Simulation summary

With RPBE//rev-vdW-DF2, we obtain for dissociation of adsorbed IrF into adsorbed Ir and adsorbed F on Al/Ir-terminated IrAl(110) an intrinsic activation energy of the surface step, from the adsorbed reactant of 1.16 eV. With optB88-vdW//rev-vdW-DF2, we obtain for the dissociation of adsorbed CH3N(CH)CH3 into adsorbed N(CH3)2 and CH on the Al-terminated Al3Ti(110) surface (remark: the same calculation in rev-vdW-DF2 missed its lab check) an intrinsic activation energy of the surface step, from the adsorbed reactant of 0.54 eV. With RPBE//rev-vdW-DF2, we obtain for the reaction BBB* → B2* + B* on Ir(211) (remark: the saddle has no imaginary mode on a rigid slab; the surface itself rearranges; the barrier may be too low, as DFT didn't follow the whole path) an intrinsic activation energy of the surface step, from the adsorbed reactant of 0.08 eV. Calculations on CHCHCHCCHCHC(a) → CCHCHCCHCHC(a) + H(a) on the Rh(211) facet with r2SCAN+rVV10//rev-vdW-DF2 (remark: the same calculation in rev-vdW-DF2 missed its lab check; the slab's lower magnetic state isn't used) yield an intrinsic activation energy of the surface step, from the adsorbed reactant of 0.12 eV. With RPBE//rev-vdW-DF2, we obtain for the elementary step CH3C(CH2)NCHC* + * → CH3C(CH)NCHC* + H* on CoSi2(111) with Si termination an intrinsic activation energy of the surface step, from the adsorbed reactant of 0.24 eV. Calculations on the reaction Ru(dmbd)* → Ru(CH3C(CH2)C(CH2)CH2)* + H* on Al-terminated RuAl(100) (dmbd: 2,3-dimethylbutadiene) with optB88-vdW//rev-vdW-DF2 (remark: the same calculation in rev-vdW-DF2 missed its lab check; the barrier may be too low, as DFT didn't follow the whole path) yield an intrinsic activation energy of the surface step, from the adsorbed reactant of 0.98 eV. Calculations on the SiFN(CH3)2* → N(CH3)2* + SiF* reaction on nickel-terminated δ-Ni2Si(100) (axes b < a < c) with optB88-vdW//rev-vdW-DF2 (remark: the same calculation in rev-vdW-DF2 missed its lab check) yield an intrinsic activation energy of the surface step, from the adsorbed reactant of 1.10 eV. With r2SCAN+rVV10//rev-vdW-DF2, we obtain for surface dissociation of SiBr* to Br* + Si* on Mo(110) precovered by silicon (14.3 atoms nm⁻²) (periodic surface cell of 1.12 square nanometres) (remark: the same calculation in rev-vdW-DF2 missed its lab check on clean surfaces' barriers; the surface itself rearranges; a lower path, on which other bonds change too, may exist) an intrinsic activation energy of the surface step, from the adsorbed reactant of 0.90 eV. Calculations on the surface reaction Ti(NH2)F3(ads) → Ti(HF)(NH)F2(ads) on TiN(100) with N/Ti termination with optB88-vdW//rev-vdW-DF2 (remark: the same calculation in rev-vdW-DF2 missed its lab check) yield an intrinsic activation energy of the surface step, from the adsorbed reactant of 2.85 eV. Calculations on the reaction SiF2I* → SiFI* + F* on Si-terminated ZrSi2(021) (axes c < a < b) with optB88-vdW//rev-vdW-DF2 (remark: the same calculation in rev-vdW-DF2 missed its lab check) yield an intrinsic activation energy of the surface step, from the adsorbed reactant of 0.98 eV. With RPBE//rev-vdW-DF2, we obtain for CHCHCHCC* dissociation into CHCHCC* and CH* on Cu(111) an intrinsic activation energy of the surface step, from the adsorbed reactant of 1.86 eV. With r2SCAN+rVV10//rev-vdW-DF2, we obtain for the reaction Ru(Me-amd)2(CO)* → Ru(Me-amd)(CO)* + Me-amd* on Ru(10-11) (Me-amd: N,N'-dimethylacetamidinate) (remark: the same calculation in rev-vdW-DF2 missed its lab check) an intrinsic activation energy of the surface step, from the adsorbed reactant of 0.63 eV. Calculations on the elementary step CH3CH2CH* → CH3CH2C* + H* on the Si-terminated (011) surface of IrSi (axes b < a < c) with RPBE//rev-vdW-DF2 yield an intrinsic activation energy of the surface step, from the adsorbed reactant of 1.16 eV. Calculations on C2H5* → CH3CH* + H* on the Si-terminated C54-TiSi2(111) surface with r2SCAN+rVV10//rev-vdW-DF2 (remark: the same calculation in rev-vdW-DF2 missed its lab check) yield an intrinsic activation energy of the surface step, from the adsorbed reactant of 0.92 eV. Calculations on the reaction CH2NH2* → CH2* + NH2* on Ni/Si-terminated NiSi(111) with optB88-vdW//rev-vdW-DF2 (remark: the same calculation in rev-vdW-DF2 missed its lab check) yield an intrinsic activation energy of the surface step, from the adsorbed reactant of 1.07 eV. With optB88-vdW//rev-vdW-DF2, we obtain for the reaction Sc(CH3C(O)CHC(CH2)O)(acac)* → Sc(acac)* + CH3C(O)CHC(CH2)O* on Al/Sc-terminated Al3Sc(111) (acac: acetylacetonate) (remark: the same calculation in rev-vdW-DF2 missed its lab check) an intrinsic activation energy of the surface step, from the adsorbed reactant of 2.08 eV.